DFT results

Ti₂N₂S (P3̄m1) was studied in HSE06 hybrid DFT, where its computed minimum direct band gap equals 1.38 eV, its computed E_gap with SO coupling equals 0.29 eV and its computed direct band gap with SOC equals 1.38 eV.

Within HSE06 hybrid DFT, C₁₄H₁₈Br₂N₂Pd (P1̄) is found to have a computed minimum direct band gap of 3.76 eV and a computed E_gap with SO coupling of 3.63 eV.

Within HSE06 hybrid DFT, FrGeH₃ (Pmn2₁) is found to have a computed minimum direct band gap of 2.64 eV, a computed E_gap with SO coupling of 2.61 eV and a computed direct band gap with SOC of 2.62 eV.

Rh(SH)S (R3m) was studied in HSE06 hybrid DFT, where its computed minimum direct band gap equals 2.43 eV and its computed E_gap with SO coupling equals 2.21 eV.